Simulation summary

Formula, System, Theory, Remark, Core-level Zn 2p binding-energy shift (relative to its element's mean in the defect-free film) [eV]
amorphous InGaZnO₄ quenched at 270 K/ps, "Zn atom (with a share of the trapped electrons; neighbours O at 1.92, 2.10 and 2.19 Å; nearest metal In at 2.68 Å; 1.73 Å from the defect) at an O vacancy (charge 0; the missing O was bonded to 1 In and 3 Zn; nearest metals In at 1.4 Å, Zn at 1.7 Å, Zn at 2.1 Å, Zn at 2.4 Å and Ga at 3.7 Å)", r2SCAN ΔSCF, not checked against measurements; a learned potential made the glass, 0.67